First-principles data

potassium indium ruthenium oxide K3In3RuO8 [R-3m, #166]; r2SCAN meta-GGA; principal component of the electric field gradient at the potassium site -4.98 ×10²¹ V/m²; quadrupole asymmetry parameter for potassium 0.22; absolute value of the nuclear quadrupole coupling constant of potassium 7.27 MHz; highest-frequency K NQR line 3.66 MHz; principal component of the electric field gradient at the indium site 9.13 ×10²¹ V/m²; quadrupole asymmetry parameter for indium 0.00
C4H14MnN8O6 [P-1, #2]; r2SCAN+rVV10; shear modulus G 8.5 GPa; Young's modulus of elasticity 22.9 GPa; lateral contraction ratio ν 0.34; ρ_calc 1.75 g/cc; B 16.5 GPa; universal anisotropy index (5G_V/GR + KV/KR − 6) 6.6
intermetallic V2Co3Ga [Cmmm, #65]; r2SCAN meta-GGA; Ga 4p orbital occupancy per atom 2.7; occupied Ga 4p band center relative to the Fermi level -3.96 eV
intermetallic ZrTi2Co3 [P4/mmm, #123]; r2SCAN meta-GGA; net magnetization 0.47 μ_B/atom
intermetallic CaHfZrIr2 [I-4m2, #119]; r2SCAN meta-GGA; unscreened free-electron (Drude) plasma energy 3.72 eV; lowest unscreened intraband plasma energy over electric-field directions 3.26 eV; lowest plasmon energy 13.43 eV; αs (opaque sample) 51 %; T_lum (film thickness 10 nm) 33 %; width of the hyperbolic frequency range 0.00 eV
AuS [C2/m]; r2SCAN+rVV10; dE_g/dP -134 meV/GPa; theoretical V(dE_g/dV) 3.72 eV; theoretical volume deformation potential of the minimum direct band gap 4.25 eV; B 27.7 GPa
intermetallic Ba2In2SnBi4 [C2/m, #12]; r2SCAN+rVV10; bismuth 6p density of states at the Fermi energy per eV per bismuth atom 0.33
LaYCo17 [R3m]; r2SCAN meta-GGA; average QTAIM charge of La 1.40 e; average QTAIM charge of Y 1.71 e; average QTAIM charge of Co -0.18 e
intermetallic ZrTiZnIn [P4mm, #99]; r2SCAN meta-GGA; average QTAIM charge of Zr 0.93 e; average QTAIM charge of Ti 1.00 e; average QTAIM charge of Zn -1.08 e; average QTAIM charge of In -0.84 e
vanadium manganese germanide V12MnGe3 [Pmmm, #47]; r2SCAN meta-GGA; magnetic polarization J 0.055 T; spin polarization at the Fermi level -20 %
intermetallic La2MgSn2 [P4/mbm, #127]; r2SCAN meta-GGA; shear modulus G 37.5 GPa; Young's modulus of elasticity 91.9 GPa; lateral contraction ratio ν 0.23; ρ_calc 5.90 g/cc; B 55.2 GPa; universal anisotropy index (5G_V/GR + KV/KR − 6) 0.80
intermetallic Ti6PdZn [Pm-3, #200]; r2SCAN meta-GGA; Ti–Ti nearest-neighbor distance 2.50 Å; first-neighbor distance r(Ti–Zn) 2.82 Å; first-neighbor distance r(Ti–Pd) 2.83 Å
intermetallic YAuAl2 [Cmcm, #63]; r2SCAN meta-GGA; mean atoms-in-molecules (AIM) basin volume for Y 15.8 Å³; mean atoms-in-molecules (AIM) basin volume for Au 33.5 Å³; mean atoms-in-molecules (AIM) basin volume for Al 13.9 Å³
intermetallic Cu4Au4Ga [I4/mmm, #139]; r2SCAN meta-GGA; interband contribution to ε2 at 0.5 eV 107; interband contribution to ε2 at 0.75 eV 48; interband contribution to ε2 at 1 eV 19; interband contribution to ε2 at 1.25 eV 12; interband contribution to ε2 at 1.5 eV 6.1; interband contribution to ε2 at 2 eV 5.8
V2CTe2 [P-3m1, #164]; HSE06 hybrid DFT; theoretical electronic band gap 0.00 eV
CuFeF5 [P-1]; r2SCAN+U; B/G ratio 1.46; longitudinal sound velocity 4.55 km s⁻¹; transverse wave speed cT 2.72 km s⁻¹; mean sound speed 3.01 km s⁻¹; Debye temperature θD 382 K; minimum lattice thermal conductivity 1.0 W m⁻¹ K⁻¹